DFT results

[rev-vdW-DF2] SiO₂(101) (α-cristobalite, 4.9 single silanols/nm²), band of the Si-O stretch of OH bonded to Hf and Si (one mode per cell) at the reacting site after the step O-HfCl3* + NH3 → O-HfCl2(NH2)* + HCl (earlier: HfCl4 binds at O-H and loses Cl as HCl), simulation cell of 1.6 nm² (remark: not checked against measurements; the product may have lower forms): IR band intensity per simulation cell (electric field along the surface normal) = 48 km/mol
[DFT (PBEsol)] H-passivated Si(100)-2×1 surface made up of H–Si–Si–H dimers, band of the bend of CH bonded to two C (mixed with the C-C stretch of CH bonded to two C; the highest in wavenumber of 9 such; one mode per cell) at the reacting site after the step Si-H* + SiPh(OMe)3 → Si-SiPh(OMe)2* + MeOH, simulation cell of 1.2 nm² (remark: not checked against measurements; the product may have lower forms; rough, from few k-points): total in-plane IR intensity per cell (both components added) = 0.7 km/mol